Computed values

Within revPBE+D3(BJ), SnGeSi2O8 (space group Pm) (remark: doubtful: it includes the strain energy of another functional's geometry) is found to have a formation energy of -2.02 eV atom⁻¹.
SbAlP2 (space group R3m, no. 160) was studied in DFT-PBE, where its formation energy equals -0.09 eV atom⁻¹.